Computed values

Task: estimate the PBEsol+D3(BJ) result for a freestanding sheet of Al$_3$In$_3$Se$_4$S$_2$ (remark: doubtful: it includes the strain energy of another functional's geometry).
Answer: energy of mixing from In3Se2S and Al3Se2S as such sheets -9.831 meV/atom